{"formula": "Ni₂O(OH)₂", "sg": "R3̄m", "xc": "r2SCAN+U+rVV10", "volume [Å³/atom]": 7.9}
{"formula": "HfCrP", "sg": "Pnma", "xc": "r2SCAN meta-GGA", "shear modulus [GPa]": 114, "Young's modulus [GPa]": 276}